Computed values

Fe in place of Ti paired with a vacancy of O at the head-to-tail 90° domain wall on (101) in tetragonal PbTiO3 (charge +1, defect at (0.5, 0.5, 0.5) and (0.5, 0, 0.5) of the non-polar parent's cell, one defect per 89 Å² of wall) was studied in r²SCAN+rVV10, where its minimum bond length at Fe in the minimum-energy configuration at the domain wall equals 1.87 Å, its Bader partial charge of the iron atom at its most favorable site at the domain wall equals 1.75 e, its magnetic moment of Fe (at its best place at the wall) equals 3.98 μB, its shortest Fe bond length in the preferred domain equals 1.84 Å, its net Bader charge of Fe in the lower-energy domain equals 1.74 e and its magnetic moment of Fe (in its preferred domain) equals 3.97 μB.